| Compound | Space group | Case | Method | Remark | Result |
|---|---|---|---|---|---|
| hexagonal Hg3 Se1 Te2 | #186 | - | DFT (PBEsol) | metallic, and in good metals electrons carry most of the heat; the lattice part leaves out scattering by electrons, so may be too high | lowest optical phonon at the zone centre (negative if imaginary) 14.55 cm⁻¹; lattice thermal conductivity across the c axis at 300 K 0.775 W/(m K) |
| orthorhombic Te3 Y2 | #70 | - | DFT (LDA) | - | calculated band gap 0.52 eV |
| Fe3PtPd2 | Cmmm | - | MACE-MPA-0 (machine-learned potential) | - | formation energy -0.12 eV per atom |
| Ca3ZnN2O | P4/mmm | - | WC | - | formation energy -1.42 eV per atom |
| IrAsTe | Pmn21 | -2% biaxial strain in the (100) plane | SevenNet-0 (machine-learned potential) | - | volume 20.9 Å³ per atom |
| Cs2PuBr6 | P-3m1 | - | hybrid DFT (HSE06) | - | largest spin moment on one atom 4.360 μB |
| monoclinic Bi1 K1 O2 | #15 | +3% biaxial (010) strain at constant perpendicular cell length | hybrid DFT (HSE06) | - | calculated band gap 2.76 eV |
| YCu3Ga2 | Cmmm | - | DFT (r2SCAN) | - | density of states within about 0.2 eV of the Fermi level 0.335 states/eV per atom; Drude plasma energy (mean over directions) 5.843 eV; resistivity times mean free path, ρλ (mean over directions) 11.66 10⁻¹⁶ Ω m² |
| RuCu8 | I4/mmm | at 6 GPa | DFT (r2SCAN) | - | volume 11.4 Å³ per atom |
| tetragonal Ga1 O2 S1 Y1 | #99 | - | DFT (r2SCAN) | - | volume 15.4 Å³ per atom |
| monoclinic As1 In4 P1 Sb2 | #8 | - | DFT (PBEsol) | without LO-TO splitting | highest zone-center phonon frequency 299 cm⁻¹ |
| tetragonal Ag2 B1 Ga1 S4 | #82 | - | DFT (r2SCAN) | - | volume 18.7 Å³ per atom |